Simulation summary

With r²SCAN+rVV10, we obtain for non-crystalline Ge₈Se₅₂Te₄₀ (remark: a learned potential made the glass) a cv (harmonic, 500 K) of 0.251 J/g·K and a cv (harmonic, 600 K) of 0.252 J/g·K.